Computed values

crystal	space group	case	functional	cell volume per atom [A^3/atom]
CaGa6Hg	P4/mmm, No. 123	at 5 gigapascals	BEEF-vdW	20.5